Calculated properties

Calculations on C10H15N3O2 (P2/c) with r2SCAN+rVV10 yield a number of electrons in occupied 2p states per C atom of 2.8, a DOS-weighted average of E − E_VBM over occupied C 2p states of -5.64 eV, a number of electrons in occupied 1s states per H atom of 0.6, a DOS-weighted average of E − E_VBM over occupied H 1s states of -5.98 eV, a number of electrons in occupied 2p states per O atom of 4.4 and a DOS-weighted average of E − E_VBM over occupied O 2p states of -4.30 eV.
With r2SCAN+rVV10 shifted to the HSE06 gap, we obtain for AgGaSnTe4 (I-4) a long-wavelength refractive index of 3.19, an ε_inf of 10.2, a 589 nm refractive index of 4.23, a long-wavelength birefringence of 0.023, a Δn at 589 nm of 0.031 and a direct-transition absorption onset at α = 1 × 10⁴ cm⁻¹ of 1.49 eV.